Ga2S2Te [Cc] by PBEsol => minimum optical phonon frequency ω_min at the Γ point (imaginary modes negative) 50.77 cm^-1
ordered CsK0.75Rb0.25HgTe [P222] by r2SCAN => conduction-band effective mass 0.52 m₀
USi2 [I41/amd], (100) surface, 3.8 Å film by BEEF-vdW => surface energy 1.88 J/m²
hexagonal iron monogermanide [P6/mmm], Re_Ge (site 2 of 2), 1/18 substitution by PBEsol => electronic density of states near the Fermi level (within about 0.4 eV) 0.863 states/eV per atom, near-EF spin polarization -45.38 %, net spin magnetic moment per cell 22.63 Bohr magnetons, max. atomic spin moment ms 1.449 Bohr magnetons
LaGa2Al4 [Cmmm], (100) surface, 6.3 Å film by r2SCAN+SOC (remark: doubtful) => electronic density of states near the Fermi level (within about 0.2 eV) 0.482 states/eV per atom
NbW3S6Se2 [Imm2], As_Se, 1/4 substitution by r2SCAN+D3(BJ) => cell parameter a 3.248 angstrom, unit-cell edge length b 24.70 angstrom, unit cell dimension c 5.629 angstrom, doped-site bond distance d_avg, averaged over the 3 nearest neighbours 2.538 angstrom, lattice volume change on a per-atom basis -0.437 %
Ni3CuAl6 [P3m1] by r2SCAN => electronic density of states near the Fermi level (within about 0.4 eV) 0.216 states/eV per atom
ordered Ga0.8Al0.2Sb(1 0 0) [I-4m2], 8.7-Å-thick slab by HSE06 => ionization energy 4.98 eV
Ir10NiPd [I4/mmm] by PET-OMat-S (machine-learned potential) => mean atomic volume 14.3 Å^3/atom
PdNb2S6 [C2/m], W substituting for Nb, 1 in 6 by r2SCAN => electronic density of states near the Fermi level (within about 0.4 eV) 0.171 states/eV per atom
ordered Ga0.875Al0.125Se0.625S0.375 [P3m1], V_Se× (site 1 of 5), supercell size: 48 atoms by r2SCAN+D3(BJ) => average nearest-neighbor outward relaxation at the defect site -0.325 angstrom, largest displacement magnitude among host-lattice atoms 0.328 angstrom
Ta8Nb [I4/mmm], Nb_Ta× (next to 8 Ta), 27-atom supercell, Nb-rich conditions by r2SCAN+rVV10 (remark: doubtful: it includes the strain energy of another functional's geometry) => E_form -0.02 eV
Mg3SnSe4 [I-42m] by PBEsol => mean atomic volume 28.7 Å^3/atom
ZrNb2Si2C5 [P3m1], P substituting for Si (site 2 of 2), 1 in 8 by OFR2 => electronic density of states near the Fermi level (within about 0.4 eV) 0.312 states/eV per atom
CaLa2Pd [Pnma] by PBEsol => calculated band-gap energy 0.00 eV
TaMoSe4, Cl substituting for Se (next to 3 Ta) in a sheet, 1 in 24 by r2SCAN => WF 5.22 eV